hydroxylated (001) surface of anatase TiO2, carrying 4.7 terminal OH per nm², with 4.7 HCl per nm² adsorbed, 1.28 nm² cell | r²SCAN+rVV10 | shift of the vacuum level from the unmodified surface (against the potential deep in the slab): 0.59 eV
adsorbate-free Ru (0001) facet, O atom (bonded to N, and to Ru of the surface) of intact adsorbed N2O, coverage 0.99 per nm² | RPBE ΔSCF on r²SCAN+rVV10 geometries (remark: at best metastable, as a reacted form is lower) | core-level O 1s binding energy (from the Fermi level, calibrated to one measured line): 530.21 eV
amorphous In-Ga-Zn oxide (In:Ga:Zn = 2:1:2), In atom (with a share of the trapped electrons; neighbours O at 2.11, 2.14, 2.18, 2.22 and 2.43 Å; nearest metal In at 2.79 Å; 3.56 Å from the defect) at an O vacancy holding one H (charge -1; as H on metal; the missing O was bonded to 1 In, 1 Ga and 1 Zn; nearest metals Ga at 1.9 Å, Zn at 1.9 Å, In at 2.2 Å, In at 3.5 Å and Ga at 3.5 Å) | HSE06 ΔSCF on r²SCAN geometries (remark: not checked against measurements; a learned potential made the glass; it may ionize in a larger cell; metals trap two of the electrons, and in HSE06 such forms are almost never as stable as charge +1; without the cell's charged background, about 0.2 eV higher per unit of positive charge) | core-level In 3d binding-energy shift (relative to its element's mean in the defect-free film): -0.68 eV
Ta substituted for one Mo atom 4.6 Å beneath the Mo/Si-terminated tetragonal MoSi2(110) surface | RPBE on rescaled rev-vdW-DF2 geometries (remark: the same calculation in rev-vdW-DF2 missed its lab check on pure metals) | substitution energy (Ta taken from solid Ta, Mo returned to solid Mo): 0.45 eV
gaseous AsH2(NEtMe)⁻, doublet, anion of: (ethylmethylamino)arsine | ωB97X-D3(BJ) (remark: the ion is at best metastable) | As-H distance (center to ligand): 1.525 Å | As-N distance: 2.524 Å | H-As-H angle: 93 degrees | smallest H-As-N angle: 83 degrees | largest H-As-N angle: 87 degrees
amorphous multicomponent oxide with In, Ga and Zn cations in a mole ratio of 3:2:1, Ga atom (bonded to 4 O at 1.82 to 1.89 Å), defect-free, quenched sample 1 | r²SCAN with semicore states (remark: such values missed their lab check; a learned potential made the glass) | quadrupole coupling C_Q of ⁷¹Ga: -12.6 MHz
organosilica glass (SiCOH) with equimolar CH3 and Si (model composition Si22C22O33H66), one He atom, at one cell's bottleneck, centred 1.49 Å from the nearest atom of the undisturbed glass, closest contact He to H 2.26 Å | rev-vdW-DF2 on r²SCAN+rVV10 geometries (remark: not checked against measurements; the glass is a bond-switching model) | barrier to permeation (highest point of the easiest path through the glass, relative to the free gas): 0.22 eV | barrier to diffusion (highest point of the easiest path through the glass, relative to the lowest site): 0.27 eV
amorphous indium gallium oxide (In:Ga = 1:1) with self-trapped holes forming a peroxide defect of charge +2, on atoms within a few Å of an O site at the top of the valence band, originally bonded to Ga at 1.85 Å, In at 2.06 Å, In at 2.16 Å, Fermi level at the conduction band minimum, against the perfect film | r2SCAN meta-GGA (remark: a learned potential made the glass; not checked against measurements, and a related check on crystals missed; one site in one model) | formation energy (charge +2): 2.95 eV
Ni2Si in Pnma, orthorhombic, isolated [001] wire in vacuum, 0.64 nm in diameter,, 21 atoms per repeat, as Ni14Si7 | r2SCAN meta-GGA (remark: not checked against measurements) | excess energy over the bulk crystal (0 K): 0.989 eV/atom | excess energy per nominal surface area (0 K): 2.37 J/m²
monolayer MoS2 capped with amorphous HfO2, O atom (bonded to 1 H at 1.01 Å and 3 Hf at 2.23 to 2.28 Å; bonded to the added H; 3.7 Å into the amorphous HfO2 from the interface) at interstitial H (charge +1; 3.7 Å into the amorphous HfO2 from the interface) in a stack | HSE06 on HSE06+D3(BJ) geometries (remark: one small model of the interface) | intrinsic-atomic-orbital (IAO) charge of O (ground state): -0.79 e
ZnO, Sn_{Zn}-Al_{Zn}, charge +1, atom: O with 1 Al at 1.76 Å, 2 Zn at 2.00 Å and 1 Sn at 2.39 Å, 1.8 Å from the defect | r²SCAN ΔSCF (remark: such values missed their lab check) | core-level O 1s binding-energy shift (relative to the perfect crystal): 0.11 eV | initial-state part of the O 1s shift (relative to the perfect crystal): 0.22 eV | final-state (screening) part of the O 1s shift (relative to the perfect crystal): -0.11 eV
alpha-quartz SiO2 in P3221, F on O's site next to Zr on Si's site, charge +1, atom: O with 1 Si at 1.62 Å and 1 Zr at 1.90 Å, 1.9 Å from the defect | HSE06 ΔSCF on r²SCAN geometries (remark: such values missed their lab check) | core-level O 1s binding-energy shift (relative to the perfect crystal): -0.10 eV
amorphous InGaZnO4 (cooled at 3 K/ps), O atom (bonded to 2 Ga and 1 Zn; 2.49 Å from the defect) at interstitial H (charge -1; as a hydroxyl; nearest metals Ga at 2.4 Å, Zn at 2.5 Å, Zn at 2.9 Å, Zn at 2.9 Å and Ga at 3.1 Å) | LAK on r²SCAN geometries (remark: such values missed their lab check; a learned potential made the glass; metals trap two of the electrons, and in HSE06 such forms are almost never as stable as charge +1) | quadrupole coupling C_Q of ¹⁷O: 3.93 MHz
gas-phase dissociative electron attachment e⁻ + SiMe2I2 → SiMe2I + I⁻ | PBE0-D3(BJ)//ωB97X-D3(BJ) (remark: not checked against measurements) | thermochemical threshold energy at 0 K: 0.29 eV
C2H5(ads) on Pt(111), 1.29 nm² cell | RPBE//rev-vdW-DF2 | mean formation energy per adsorbate (0.8 per nm², against CH4(g) and H2(g)): 1.46 eV | mean formation energy per adsorbate (3.1 per nm², against CH4(g) and H2(g)): 1.53 eV | mean formation energy per adsorbate (3.9 per nm², against CH4(g) and H2(g)): 1.59 eV | mean formation energy per adsorbate (4.7 per nm², against CH4(g) and H2(g)): 1.64 eV | mean formation energy per adsorbate (5.4 per nm², against CH4(g) and H2(g)): 1.72 eV | mean formation energy per adsorbate (6.2 per nm², against CH4(g) and H2(g)): 1.94 eV
alpha-Al2O3, C_{i} center, charge +1, spin 1/2, about C1 symmetry, nucleus: O with 4 Al at 1.86 to 2.00 Å, 2.4 Å from the atom with the most spin | HSE06 hybrid DFT (remark: this charge is never the stable one) | net p spin on the atom (in its PAW sphere): 0.035 electrons
NH3 on (131)-oriented C54 TiSi2 with a mixed Si/Ti terminating layer (crystal axes chosen so that a < b < c) | detailed balance with unit sticking on r²SCAN+rVV10//rev-vdW-DF2 (remark: the same calculation in rev-vdW-DF2 missed its lab check on binding energies) | log10 of the desorption rate constant in s⁻¹ (200 °C): -0.8 | log10 of the desorption rate constant in s⁻¹ (300 °C): 1.9 | log10 of the desorption rate constant in s⁻¹ (400 °C): 3.7
polar o-Hf0.5Zr0.5O2 with 12.5% of the cations replaced by Tb and 3.12% of the O sites left vacant as compensation, stress-free, one quasi-random Hf14Zr14Tb4O62 cell | r²SCAN+rVV10 | mean static permittivity (at fixed strain): 24.2 | static permittivity along the long axis a (at fixed strain): 20.6 | static permittivity along b (at fixed strain): 24.2 | static permittivity along the polar axis c (at fixed strain): 27.8
cyclo[C(CH2CH3)CH2CH2CHCHCH] adsorbed on Mo(110) | RPBE//rev-vdW-DF2 (remark: the same calculation in rev-vdW-DF2 missed its lab check) | adsorption energy (negative if bound): -0.65 eV | formation energy (against CH4(g) and H2(g)): 8.05 eV
amorphous Al2O3 on monolayer WSe2, O atom (bonded to 2 Al at 1.71 to 1.75 Å with an angle of 133°; 6.0 Å into the amorphous Al2O3 from the interface) in a stack | r²SCAN ΔSCF on HSE06+D3(BJ) geometries (remark: atoms' shifts narrowly missed their lab check; one small model of the interface) | core-level O 1s binding-energy shift (relative to the mean line inside the amorphous Al2O3): -1.46 eV
3C-SiC, Rh_{C} center, charge +1, no free-carrier scattering, 1e20 defects/cm³ | HSE06 (partly with r²SCAN force constants) + T-matrix and Boltzmann transport (remark: the same calculation in r2SCAN missed its lab check on dopants that give free carriers; the defect's scattering is probably a little low; may not be converged in the phonon mesh; from a small supercell, whose images affect the defect strongly) | reduction of the lattice thermal conductivity at 300 K: 61 % | added thermal resistivity at 300 K: 2.9 m K/kW
gas-phase reaction ZnCl(OMe) → ZnCl + OMe | ωB97M-V//PBE0-D3(BJ) (remark: not checked against measurements) | bond dissociation enthalpy at 298 K: 333.3 kJ/mol | Gibbs energy of reaction at 298 K and 1 bar: 289 kJ/mol | Gibbs energy of reaction at 500 K and 1 bar: 258 kJ/mol | Gibbs energy of reaction at 700 K and 1 bar: 226 kJ/mol
amorphous multicomponent oxide with In, Ga and Zn cations in a mole ratio of 1:1:2, O atom (bonded to 1 In, 2 Ga and 1 Zn; 3.14 Å from the defect) at an O vacancy holding one H (charge -1; as H on metal; the missing O was bonded to 1 In and 2 Zn; nearest metals Zn at 1.6 Å, Zn at 1.9 Å, In at 2.0 Å, Zn at 3.0 Å and Zn at 3.1 Å) | r2SCAN meta-GGA (remark: such values missed their lab check; a learned potential made the glass; it may ionize in a larger cell; metals trap two of the electrons, and in HSE06 such forms are almost never as stable as charge +1) | quadrupole coupling C_Q of ¹⁷O: 3.25 MHz | field-gradient asymmetry η: 0.77
Co in P63/mmc, hexagonal, (0001) cleavage through a layer of substitutional Y on Co sites, 4.78 Y per nm² or 1 per 4 primitive cells of the plane, neutral cell, cut between atomic planes 1.98 Å apart | DFT (PBEsol) | traction (at a rigid opening of 2.2 Å): 5.92 GPa
surface-bound SiHF2 on silicon-terminated CoSi2(111) | optB88-vdW//rev-vdW-DF2 (remark: the same calculation in rev-vdW-DF2 missed its lab check) | formation energy (against HF(g), SiH4(g) and H2(g)): -3.39 eV
HI/ScSi(010) (Sc/Si-terminated, axis convention c < a < b) | detailed balance with unit sticking on RPBE//rev-vdW-DF2 (remark: the same calculation in rev-vdW-DF2 missed its lab check on binding energies) | log10 of the desorption rate constant in s⁻¹ (200 °C): 12.7 | log10 of the desorption rate constant in s⁻¹ (300 °C): 13.0 | log10 of the desorption rate constant in s⁻¹ (400 °C): 13.2
amorphous multicomponent oxide with In, Ga and Zn cations in a mole ratio of 2:1:1, O atom (of a hydroxyl; neighbours Zn at 2.05 Å (which has 5 O), Zn at 2.11 Å (5 O), In at 2.23 Å (5 O); H at 0.976 Å; 0.98 Å from the defect) at interstitial H (charge -1; as a hydroxyl; nearest metals Zn at 2.5 Å, Zn at 2.6 Å, Ga at 2.7 Å, In at 2.8 Å and Ga at 3.0 Å) | LAK ΔSCF on r²SCAN geometries (remark: a learned potential made the glass; the structure isn't a minimum in HSE06; metals trap two of the electrons, and in HSE06 such forms are almost never as stable as charge +1; includes a lasting rearrangement of the glass; without the cell's charged background, about 0.2 eV higher per unit of positive charge) | core-level O 1s binding-energy shift (relative to its element's mean in the defect-free film): 1.08 eV
first activated complex in the rupture of the Si–N bond of Si(NH2)3–NHSiF3 (a cluster mimicking silicon nitride) by HF2⁻ in aqueous medium, 3 further explicit waters, etchant at 1 mol/L, associative path; at this point: Si-F forms | ωB97M-V/SMD//B3LYP-D4 | Si-N Wiberg bond order (bond to the leaving group): 0.73 | intrinsic atomic orbital charge on the central Si: 1.78 e | intrinsic atomic orbital charge on the leaving N: -1.22 e | Si-F Wiberg bond order (forming bond): 0.13
BN in F-43m, cubic, N_{i} center, charge 0, spin 1/2, about D2 symmetry, nucleus: B with 4 N at 1.44 to 1.60 Å, 1.44 Å from the atom with the most spin, mean of 4 alike | HSE06 hybrid DFT (remark: in a test radical the isotropic part was over 25% off the all-electron value) | isotropic ¹¹B hyperfine coupling a: 12.3 MHz | axial ¹¹B hyperfine coupling b (A∥ = a + 2b): 4.89 MHz
P at the Σ5 (210)[001] symmetric tilt grain boundary of Cu (fcc), substituting for Cu, 1.17 solute atoms per nm² | LAK + Landauer transport (remark: the same calculation in r2SCAN missed its lab check on pure metals' clean boundaries; may not be converged) | specific resistance added to the clean boundary's: 0.135 fΩ m² | specific resistance: 0.280 fΩ m² | mean electron reflection probability: 24.4 % | Landauer conductance per area: 0.8724 ×10¹⁵ S/m²
adsorbate-free W (110) facet, C atom (bonded to 2 O and C, and to W of the surface) of intact adsorbed acetic acid, coverage 0.88 per nm² | r²SCAN on r²SCAN+rVV10 geometries (remark: at best metastable, as a reacted form is lower) | Bader charge of C (ground state): 0.58 e | Bader charge of C (with the core hole, counting its charge): -0.17 e | adsorbate's gain of Bader electrons with the core hole (which overstates the charge transfer): 0.67
amorphous GaZnO_x (Ga/Zn = 1/5), Zn atom (bonded to 4 O at 1.92 to 2.15 Å), defect-free, quenched sample 1 | r2SCAN meta-GGA (remark: such values missed their lab check; a learned potential made the glass) | quadrupole coupling C_Q of ⁶⁷Zn: 21.1 MHz | field-gradient asymmetry η: 0.15